Calculated properties

Within DFT-r2SCAN, tetragonal Ga4TiSc (I-4m2) is found to have an incompressibility of 97 GPa.